Calculated properties

Na4Au2PSb [Amm2] was studied in DFT-PBEsol (remark: doubtful: the gap is so narrow that the bands may be inverted), where its hole mass (harmonic mean over directions) equals 0.208 m_e. Ba₂MgTe₂I₂ [I4/mmm] was studied in SevenNet-0 (machine-learned potential), where its elastic constant C11 equals 46.80 GPa, its elastic constant C12 equals 14.67 GPa, its elastic constant C13 equals 15.53 GPa, its elastic constant C33 equals 47.40 GPa and its elastic constant C44 equals -3.33 GPa. Nb₂W₅ [R-3m] (+1% equibiaxial strain in (0001), other strain components zero) was studied in DFT-HSE06 (remark: doubtful: differences from other cells or methods may come from unequal k-meshes, smearings or other settings), where its mean in-plane stress, positive in tension equals 5.959 GPa. Y₂Pt₃Si [R-3m] was studied in DFT-r2SCAN, where its density equals 12.17 g/cm³, its mean distance to the nearest neighbour equals 2.743 Å, its lattice constant a equals 5.496 Å, its lattice constant c equals 12.38 Å and its mean distance from the Pt site to its 12 nearest neighbours equals 2.906 Å. Within r2SCAN+D3(BJ), InAlS2 [Ima2] is found to have a mean electron mass of 0.34 m_e. Lu2SiSe [R-3m] was studied in DFT-r2SCAN (remark: doubtful), where its resistivity times mean free path, ρλ (along c) equals 62.70 10⁻¹⁶ Ω m². CuAsS [Pmn21] (on the lattice of NiAsS) was studied in r2SCAN+rVV10, where its theoretical band gap equals 0.00 eV. Within DFT-r2SCAN, ordered In₀.₈Ga₀.₂P₀.₄Sb₀.₆ [R3m] ((0001)-plane biaxial strain: +1%) is found to have a lowest optical phonon at the zone centre (negative if imaginary) of 28.86 cm⁻¹.